Crystal; Space group; Theory; Mean Bader charge (Sr) [e]; Mean Bader charge (Pt) [e]; Mean Bader charge (Al) [e]; Mean Bader charge (P) [e]
Sr2Pt6AlP; R-3m, No. 166; r2SCAN meta-GGA; 1.49; -0.87; 2.13; 0.09